Simulation summary

At the r²SCAN+U level, Br₈K₅U (No. 82) shows a hole mass (in the ab plane) of 20 m_e.

At the r²SCAN level, Rb2KScF6 (P21/c) shows a hole mass (along b) of 49 m_e.